Simulation summary

The W interstitial in monoclinic HfO$_2$ [P2$_1$/c] (charge -1, spin 1/2, about C1 symmetry, nucleus: W with 5 O at 2.11 to 2.28 Å and 2 Hf at 2.55 to 2.58 Å, part of the defect and with the most spin) was studied in PBEsol on HSE06 geometries (remark: transition-metal guests' couplings missed their lab check; the orbital term is left out, and may be large; the isotropic part lacks core polarization), where its dipolar hyperfine constant T(¹⁸³W) (A∥ = A$_{iso}$ + 2T) equals -21.6 MHz.
the reaction Ti(CH3)2* + H* → Ti(CH3)* + CH4* on Al-terminated Al3Ti(110) was studied in harmonic transition-state theory on RPBE//rev-vdW-DF2 (remark: the saddle is only one stage's, and another may be higher; DFT didn't follow the whole path), where its 300 °C reverse rate constant per site at unit coverages, log10(k/s⁻¹) equals 4.6.
Randomly distributed substitutional Al on Cu sites in Cu [Fm-3m] (concentration of 12.0 per 100 host sites) was studied in r2SCAN on PBEsol geometries, where its rough proportion of the projected density of states (PDOS) at the Fermi energy due to copper equals 95 % and its rough proportion of the projected density of states (PDOS) at the Fermi energy due to aluminum equals 5 %.
C interstitial migration in RuAl [Pm-3m] (exposed to CH$_4$ and H$_2$ at 1 bar each, extrapolated from infinite dilution, ignoring compound formation) was studied in r2SCAN+rVV10 + harmonic transition-state theory on rescaled r2SCAN geometries and vibrations (remark: not checked against measurements), where its log₁₀[Φ/(atoms m⁻¹ s⁻¹)] at 100 °C equals -22.9, its log₁₀[Φ/(atoms m⁻¹ s⁻¹)] at 400 °C equals -0.2 and its log₁₀[Φ/(atoms m⁻¹ s⁻¹)] at 800 °C equals 10.6.
Within LAK + defect scattering theory, a C-on-Si substitution in CaSi$_2$ [R-3m] (6c silicon site, first neighbor another silicon atom 2.43 Å away) (remark: not checked against measurements) is found to have an average residual resistivity per at.% over crystal directions, dilute limit of 12.5 μΩ cm per at.%.
Gd in place of Hf at the 180° domain wall on (010) in polar orthorhombic (Pca21) HfO2 (with the tetragonal pattern kept and the polar layers in register, charge -1, defect at (0, 0, 0) of the non-polar parent's cell, one defect per 53 Å² of wall, wall moving with oxygen staying in its cation tetrahedron) was studied in r2SCAN+rVV10 (remark: not checked against measurements; uncorrected for its images' field, which can attract the wall), where its migration barrier for the domain-wall step through the defect, easier direction equals 0.039 eV, its ΔE‡ of the domain-wall step through the defect, harder direction equals 0.298 eV, its overall energy barrier for the domain wall to pass the defect, easier direction equals 0.453 eV and its overall barrier to wall passage through the defect, higher-barrier direction equals 0.519 eV.
An Al atom (in C2H5Al; bonded to C, and to 3 O of the surface) of reacted AlEt3 (split into C2H5Al (on O) and 2 × C2H5 (on Al)) on clean α-Al$_2$O$_3$(0001) (surface coverage 0.73 nm⁻²) was studied in r2SCAN ΔSCF on r2SCAN+rVV10 geometries (remark: its lab check passed, but had no case like this; its calibration, in a metal, may not carry over; other products may be lower), where its E$_B$(Al 2p3/2) (adsorbate-free surface E$_{vac}$ = 0, calibrated to one experimental line) equals 78.73 eV.
An O atom (bonded to 1 In and 2 Ga at 1.85 to 2.10 Å) in reduced-density amorphous InGaZnO$_4$ (ρ = 4.75 g cm⁻³) (pristine, quenched model 1) was studied in r2SCAN meta-GGA (remark: such values missed their lab check; a learned potential made the glass), where its electric quadrupole coupling constant C_Q of the O-17 nucleus equals 6.05 MHz and its asymmetry η$_Q$ of the quadrupole coupling tensor equals 0.33.
W at the Σ5 (210)[001] symmetric tilt grain boundary of Ir (fcc) (replacing Ir, 3.03 solute atoms per nm²) was studied in PBEsol with spin–orbit coupling + Landauer transport (remark: the same calculation in r2SCAN missed its lab check on pure metals' clean boundaries; may not be converged), where its Δγ$_{GB}$ (specific resistance change from the clean GB) equals 0.197 fΩ m², its area-specific resistance equals 0.694 fΩ m², its average electron reflection coefficient equals 57.6 % and its area-normalized Landauer conductance equals 0.8301 ×10¹⁵ S/m².
Within LAK + Landauer transport, bcc Mo with interstitial O at its asymmetric 48.9° Σ51 grain boundary (1 -4 0)/(-10 -2 7) (MLIP stability rank 10/121 (rank 1 most stable), solute coverage 0.81 atoms/nm²) (remark: the same calculation in r2SCAN missed its lab check on pure metals' clean boundaries; the solute changed the boundary's structure) is found to have a Δγ$_{GB}$ (specific resistance change from the clean GB) of 0.017 fΩ m², an area-specific resistance of 1.08 fΩ m², an average probability that an electron coming from the (1 -4 0) grain is reflected of 56.9 %, an average probability that an electron coming from the (-10 -2 7) grain is reflected of 54.8 % and an area-normalized Landauer conductance of 0.5158 ×10¹⁵ S/m².
Within r2SCAN meta-GGA, Si (Fd-3m) with Bi on 0.781% of the Si sites (3.9×10²⁰ cm⁻³) (periodic array of neutral dopants, at the undoped r2SCAN lattice) is found to have a mean normal strain (ε$_{xx}$ + ε$_{yy}$ + ε$_{zz}$)/3 on freeing the cell of 0.175 % and a dopant lattice expansion coefficient β = (Δa/a)/N of 4.53 Å3.
gaseous Cu(OH)2⁻ (singlet, anion of: dihydroxocopper) was studied in ωB97X-D3(BJ), where its center–ligand internuclear distance R(Cu–O) equals 1.844 Å and its O–Cu–O angle equals 177 °.
gaseous FeCp(OH)⁺ (quartet, cation of: (cyclopentadienyl)(hydroxo)iron) was studied in ωB97X-D3(BJ) (remark: a ground state's spin is unsure), where its Fe Hirshfeld charge equals 0.54 e, its Cp ligand charge (Hirshfeld) equals 0.57 e, its net Hirshfeld charge of the hydroxide ligand equals -0.11 e, its Fe Hirshfeld spin population equals 3.14, its integrated spin density on the cyclopentadienyl moiety (Hirshfeld partitioning) equals -0.34 and its sum of Hirshfeld spin populations on O and H of the hydroxo ligand equals 0.20.
Within ωB97M-V//ωB97X-D3(BJ), the gas-phase dissociative electron attachment e⁻ + Ga(C5Me5) → Ga + C5Me5⁻ (remark: not checked against measurements) is found to have a thermochemical reaction threshold ΔE(0 K) of 2.08 eV.
Within ωB97M-V//ωB97X-D3(BJ), the gas-phase dissociation RuOF2⁺ → RuOF + F⁺ (remark: not checked against measurements; a ground state's spin is unsure) is found to have a dissociation energy at 0 K of 10.69 eV.
a dangling orbital on arsenic back-bonded to one In and two Ga atoms close to where Al$_2$O$_3$ meets the In$_{0.5}$Ga$_{0.5}$As(110) surface (0.6 Å into In$_{0.5}$Ga$_{0.5}$As from interface 1 (top (110) face of In$_{0.5}$Ga$_{0.5}$As, in contact with Al$_2$O$_3$)) was studied in TASK (remark: one site in one model; shallow levels aren't counted; the defect moves or rebonds away from this site), where its stable charge state across the In$_{0.5}$Ga$_{0.5}$As band gap equals -1 e.
an adlayer of CN on the Al termination of Al$_3$Ta(110) (cell cross-section 1.4 nm^2) was studied in r2SCAN+rVV10//rev-vdW-DF2 (remark: not checked against measurements; the surface itself rearranges; may be far too high, as forms that rebuild the surface were set aside), where its mean energy of formation per adspecies at a surface density of 7.2 nm⁻², relative to CH$_4$(g), NH$_3$(g) and H$_2$(g) equals 2.45 eV.
Within harmonic transition-state theory on optB88-vdW//rev-vdW-DF2, the reaction CO* → C* + O* on Si-terminated hexagonal MoSi2(10-11) (remark: the same calculation in rev-vdW-DF2 missed its lab check on barriers) is found to have a base-10 logarithm of the forward reaction rate constant in s⁻¹ at 200 °C of 0.9, a base-10 logarithm of the forward reaction rate constant in s⁻¹ at 300 °C of 2.8, a base-10 logarithm of the forward reaction rate constant in s⁻¹ at 400 °C of 4.1, a 300 °C reverse rate constant per site at unit coverages, log10(k/s⁻¹) of -3.4 and a log10 of the reactive uptake coefficient per gas-surface collision at T = 300 °C of -1.9.
A Cl atom (in Cl3Si; bonded to Si) of the adsorbed product of the step O-H* + SiCl4 → O-SiCl3* + HCl on hydroxylated monoclinic ZrO2(-111), with 4.5 bridging OH per nm² (coverage 0.75 per nm²) was studied in r2SCAN ΔSCF on r2SCAN+rVV10 geometries (remark: its lab check passed, but had no case like this; the product may have lower forms), where its E$_B$(Cl 2p3/2) (adsorbate-free surface E$_{vac}$ = 0, calibrated to one experimental line) equals 205.04 eV.
Within r2SCAN with spin–orbit coupling, L21 Rh$_2$CuSn (remark: not checked against measurements) is found to have a S$_F$, summed over both spins of 22.5 Å⁻², a Fermi velocity averaged over the Fermi surface of 7.07 ×10⁵ m/s and a DOS at E$_F$ of 0.401 states/(eV atom).
Within ωB97M-V//r2SCAN+rVV10, the reaction In(CH3)3(g) + H* → In(CH3)2* + CH4(g) (exchange with a surface group; the molecule's C atom bonds to the surface group's H atom, and the rest of the molecule stays on the surface) at a surface P atom on H-covered In0.5Ga0.5P(001)-2×2 (one H on each dimer, 1.28 nm² cell) (remark: not checked against measurements; one random arrangement of the alloy) is found to have a pre-reaction adsorption energy, negative when bound of -1.07 eV, an E$_{rxn}$ (separated products vs. separated reactants) of -1.22 eV, a ΔE$_{rxn}$ from the separated reactants to the adsorbed products, prior to desorption of -1.47 eV and a desorption energy of the gas-phase product of 0.26 eV.
an isolated pair of neutral O and Rh atoms (lowest electronic state found, head-on collision, by centre-of-mass energy) was studied in scalar-relativistic Hartree-Fock (remark: not checked against measurements), where its distance of closest approach r$_0$ at E = 3000 eV equals 0.291 Å.
Within RPBE//rev-vdW-DF2, the surface reaction CH$_3$NH$_2$* → CH$_3$NH* + H* on the Si-terminated IrSi(011) surface (axes b < a < c) (remark: not checked against measurements) is found to have a reaction energy with each species adsorbed separately of 0.08 eV.
Within r2SCAN+rVV10, hydroxylated β-Ga2O3(010), with 5.8 terminal OH and 5.8 bridging OH per nm² (remark: a thin slab's edges, which may be those of its other face) is found to have a valence band edge position vs. vacuum of -6.93 eV and a conduction band edge position with respect to the vacuum level of -3.46 eV.
Within DFT (PBEsol), Ru substituting for Ir at the Σ3 (112)[1-10] symmetric tilt grain boundary in IrAl with the CsCl structure (areal solute density 1/0.88 nm⁻²) (remark: not checked against measurements) is found to have a min E$_{seg}$ vs. substitutional solute in bulk IrAl (E$_{seg}$ < 0: segregation favored) of 0.17 eV.
Within scalar-relativistic PBE0, an isolated pair of neutral Sr and Ir atoms (lowest electronic state found, relative to the separate atoms) (remark: not checked against measurements; lacks spin-orbit coupling, which matters here) is found to have a V(r = 1.8 Å) of 1.562 eV, a V(r = 2 Å) of -1.100 eV and a V(r = 2.2 Å) of -2.208 eV.
Li$_2$PdAl [F-43m] (r²SCAN geometry) was studied in r2SCAN meta-GGA, where its Fermi velocity averaged over the Fermi surface equals 9.77 ×10⁵ m/s.
gaseous CrO(OH) (name: hydroxooxochromium) was studied in CCSD(T)//ωB97X-D3(BJ) (remark: not checked against measurements), where its vertical ionisation energy (VIE) equals 8.89 eV and its adiabatic electron affinity (AEA) equals 1.04 eV.
Within transition-state theory on optB88-vdW//r2SCAN+rVV10, tetrakis(dimethylamido)hafnium adsorbed on hydroxylated wurtzite ZnO(0001), with 5.6 bridging OH per nm² (1.08 nm² cell) (remark: not checked against measurements; includes a rearrangement of the surface; the polar slab has an unscreened field) is found to have an activation energy for molecular desorption from the Arrhenius equation at 250 °C of 3.16 eV, a log10 k$_{des}$ (k$_{des}$ in s⁻¹) for desorption of the intact molecule at 150 °C of -13.9, a log10 k$_{des}$ (k$_{des}$ in s⁻¹) for desorption of the intact molecule at 250 °C of -6.6, a log10 k$_{des}$ (k$_{des}$ in s⁻¹) for desorption of the intact molecule at 350 °C of -1.8 and a log10 k$_{des}$ (k$_{des}$ in s⁻¹) for desorption of the intact molecule at 450 °C of 1.7.
An Ag-on-Hf substitution in ordered Hf$_{0.5}$Zr$_{0.5}$O$_2$ [Pc] (ordered alloy, lowest-energy configuration for each charge state) was studied in HSE06 hybrid DFT (remark: not checked against measurements), where its double acceptor level (-1/-2) above E$_v$ equals 1.79 eV, its ∂(ε(-1/-2) − E$_{VBM}$)/∂P equals 31 meV/GPa and its ∂(E$_{CBM}$ − ε(-1/-2))/∂P equals -20 meV/GPa.
Within optB88-vdW//rev-vdW-DF2, MoH(NH2)Cp2 adsorbed on Mo/N-terminated β-Mo2N(001) (remark: the same calculation in rev-vdW-DF2 missed its lab check; some starts fell apart, so it may be short-lived) is found to have a formation energy referenced to solid Mo and gas-phase CH$_4$, NH$_3$ and H$_2$ of 7.61 eV.
The reaction SiH2Br2(g) → SiH2Br* + Br* (dissociative adsorption; the two halves go to the two atoms of one dimer) at whichever two nearby dimer atoms give the lowest path (bare Si and bare Si) on adsorbate-free Si(001)-(2×1) (periodic surface cell, 2.36 nm²) was studied in transition-state theory on r2SCAN+rVV10 (remark: this method missed its lab check on barriers), where its log10 of the gas-surface reaction rate in s⁻¹ per free site at a reactant gas pressure of 1 Torr and 400 °C equals 4.0, its log10 of the gas-surface reaction rate in s⁻¹ per free site at a reactant gas pressure of 1 Torr and 600 °C equals 3.3, its log10 of the gas-surface reaction rate in s⁻¹ per free site at a reactant gas pressure of 1 Torr and 800 °C equals 2.9, its log10 of the gas-surface reaction rate in s⁻¹ per free site at a reactant gas pressure of 1 Torr and 1000 °C equals 2.6, its log k (base 10, s⁻¹) referenced to the adsorbed state, T = 400 °C equals 11.8 and its log k (base 10, s⁻¹) referenced to the adsorbed state, T = 600 °C equals 11.9.